{"formula": "Ba2Pb3S6Sn", "sg": "C2, no. 5", "xc": "LDA", "remark": "doubtful: it includes the strain energy of another functional's geometry", "mixing enthalpy with respect to C2/m Ba5SnS6 and C2/m Pb5SnS6 [meV atom⁻¹]": 4.647}
{"formula": "PbSSeSn", "sg": "R3m, no. 160", "xc": "CHGNet 0.3.0 (machine-learned potential)", "min. optical phonon freq. at Γ (imag. as negative) [1/cm]": 16.37}
{"formula": "CdHgSeTe", "sg": "Pm, no. 6", "case": "+1.6% uniaxial deformation along [001]", "xc": "r²SCAN", "maximum first-shell bond length around selenium [angstrom]": 2.740, "average strain perpendicular to the loading direction [%]": -0.573}
{"formula": "As4Ba3P2Sr3", "sg": "P-62m, no. 189", "xc": "HISS", "calculated bandgap [eV]": 1.22}
{"formula": "Ca2O4V", "sg": "I4/mmm, no. 139", "xc": "r2SCAN+rVV10", "magnetic moment [μB/atom]": 0.14}
{"formula": "magnesium hafnate", "sg": "R3c, no. 161", "xc": "rSCAN", "calculated bandgap [eV]": 5.98}
{"formula": "Al2LiNaS4", "sg": "I-4, no. 82", "xc": "PBEsol", "calculated bandgap [eV]": 3.69}
{"formula": "RuNO2F6", "sg": "Cmmm", "case": "at 6 GPa", "xc": "optPBE-vdW", "volume per atom [Å^3/atom]": 11.4}